DFT results

Task: estimate the rev-vdW-DF2 result for Ru(CH3C(O)CHC(CH2)O)(acac)2 adsorbed on Al/Ru-terminated RuAl(110) (acac: acetylacetonate).
Answer: longest Ru-O bond length within the adsorbate 2.08 Å and longest C-O bond length within the adsorbate 1.40 Å